{"compound": "Ca[B(OH)4]2", "space_group": "P-1, #2", "method": "r2SCAN+rVV10", "m*_DOS,h [m₀]": 6.0, "NV (300 K) [cm^-3]": 3.7e+20, "energy spacing of the two uppermost valence bands [eV]": 0.50}
{"compound": "Ti4C2O", "space_group": "C2/m, #12", "method": "r2SCAN meta-GGA", "unscreened Drude plasma energy [eV]": 3.04, "smallest principal value of unscreened ħω_p [eV]": 2.35, "position of the lowest plasmon resonance [eV]": 14.67, "solar-weighted absorptance of an optically thick sample [%]": 49, "visible light transmittance of a 10 nm film [%]": 31, "spectral extent of optical hyperbolicity [eV]": 0.00}
{"compound": "Ir2InGa2", "space_group": "P4/mbm, #127", "system": "iridium-193 Mössbauer spectra", "method": "r2SCAN meta-GGA", "Ir isomer shift relative to Ir metal [mm/s]": -0.53}
{"compound": "Sc4Pd2In5", "space_group": "P2/m, #10", "method": "r2SCAN meta-GGA", "C44 [GPa]": 45.3, "C55 [GPa]": 30.0, "C66 [GPa]": 52.3, "C15 [GPa]": -15.1, "C25 [GPa]": 0.0, "C35 [GPa]": 2.2}
{"compound": "CuNiF4", "space_group": "Pc", "method": "r2SCAN+U", "minimum Cu–F interatomic distance [angstrom]": 1.87, "minimum Ni–F interatomic distance [angstrom]": 1.99}
{"compound": "Mg2Pt4Al3", "space_group": "Cmce", "method": "r2SCAN meta-GGA", "computed bandgap energy [eV]": 0.00}
{"compound": "MgMn4O4F6", "space_group": "P1, #1", "method": "r2SCAN+U", "C24 [GPa]": 2.3, "C25 [GPa]": 4.3, "C26 [GPa]": 2.6, "C34 [GPa]": 38.7, "C35 [GPa]": 5.8, "C36 [GPa]": -7.4}
{"compound": "Cu11Ga3", "space_group": "Amm2, #38", "method": "r2SCAN meta-GGA", "shortest Cu–Cu bond length [angstrom]": 2.55, "minimum Cu–Ga interatomic distance [angstrom]": 2.55}